Calculations on a nearest-neighbor P_N–Mn_Ga pair in gallium nitride (charge +2, spin 1, about C3v symmetry, nucleus: Mn with 3 N at 1.80 Å and 1 P at 2.16 Å, part of the defect and with the most spin) with HSE (remark: transition-metal guests' couplings missed their lab check; the orbital term is left out, and may be large) yield an isotropic ⁵⁵Mn HFC a_iso of -52.3 MHz and an axial hyperfine constant b(⁵⁵Mn) (A∥ = A_iso + 2b) of 41.4 MHz.